Computed values

r2SCAN0 gives calcite-type CMgO₃ a net magnetic moment μ of 0.00 Bohr magnetons per atom.
r2SCAN gives Au₂InNa in P6₃/mmc, no. 194 a net magnetic moment μ of 0.00 Bohr magnetons per atom.
r2SCAN predicts that CaZn5 in P6/mmm has a net magnetic moment μ of 0.00 Bohr magnetons per atom.
PBE predicts that CsI in R3̄, no. 148 has a net magnetic moment μ of 0.00 Bohr magnetons per atom.
r2SCAN gives half-Heusler HfRhSb a net magnetic moment μ of 0.00 Bohr magnetons per atom.
r2SCAN gives BaSi2S5 in Fd-3m a net magnetic moment μ of 0.00 Bohr magnetons per atom.
r2SCAN gives Ba₃HfO₆Pb in R3̄c, no. 167 a net magnetic moment μ of 0.00 Bohr magnetons per atom.
r2SCAN+U predicts that F₆Mn₂Pd in P4₂/mnm, no. 136 has a net magnetic moment μ of 0.00 Bohr magnetons per atom.
r2SCAN+rVV10 gives Be2As2O7 in Cmmm a net magnetic moment μ of 0.00 Bohr magnetons per atom.
PBE predicts that AgF₆Mn in P1̄, no. 2 has a net magnetic moment μ of 0.25 Bohr magnetons per atom.
PBE gives ordered KI₀.₅Br₀.₅ in R3̄m, no. 166 a net magnetic moment μ of 0.00 Bohr magnetons per atom.
PBE gives Fe₂S₄Si in Fd3̄m, no. 227 a net magnetic moment μ of 0.00 Bohr magnetons per atom.
r2SCAN+rVV10 predicts that AgCuF₆Rb₂ in P4/mbm, no. 127 has a net magnetic moment μ of 0.00 Bohr magnetons per atom.
r2SCAN+rVV10 predicts that AlLiTe₂ in Cc, no. 9 has a net magnetic moment μ of 0.00 Bohr magnetons per atom.
r2SCAN predicts that B₂FeW₂ in Immm, no. 71 (remark: the magnetic order is undecided) has a net magnetic moment μ of 0.00 Bohr magnetons per atom.
r2SCAN gives Ag₂F₈Zr in I422, no. 97 a net magnetic moment μ of 0.00 Bohr magnetons per atom.